Calculated properties

formula & space group & system & functional & remark & result \\
\hline
stannite Ag$_{2}$CdGeSe$_{4}$ & - & - & PET-OMAD-S (machine-learned potential) & without LO-TO splitting & top optical phonon 259 cm⁻¹ \\
CdHg$_{3}$Se$_{5}$Zn & Imm2, no. 44 & - & r²SCAN & - & longest distance from Cd to its first shell of neighbours 2.647 Å \\
ordered Ge$_{0.5}$Si$_{0.5}$O$_{2}$ & I4$_{1}$md, no. 109 & -1% uniaxial deformation along [110] & r²SCAN & - & lattice constant a 6.065 Å; lattice constant c 5.552 Å; density 5.358 g/cm³; mean distance to the nearest neighbour 1.784 Å; shortest distance from O to its first shell of neighbours 1.760 Å; longest distance from O to its first shell of neighbours 1.872 Å \\
AsCdGaS & R3m, no. 160 & -2% (0001) biaxial strain & GGA-PBEsol & - & energy relative to the unstrained cell 8.912 meV/atom; mean in-plane stress, positive in tension -2.692 GPa \\
cobalt metaphosphate & P$\bar{3}$1m, no. 162 & - & HSE & not the ground state & net moment 0.33 μB per atom \\
MgGeS2 & R-3m & - & GGA-PBEsol & - & elastic constant C13 50.23 GPa; elastic constant C33 120.0 GPa; elastic constant C44 53.62 GPa; Poisson's ratio (Hill average) 0.248; longitudinal speed of sound in a polycrystal 6.143 km/s; transverse speed of sound in a polycrystal 3.557 km/s \\
Zn3CdSe4 & Amm2 & - & SevenNet-l3i5 (machine-learned potential) & - & lowest optical phonon at the zone centre (negative if imaginary) 22.38 cm⁻¹ \\
C$_{4}$HfSi$_{2}$W & P3m1, no. 156 & - & MS-PBEl & - & volume 12.3 Å³ per atom \\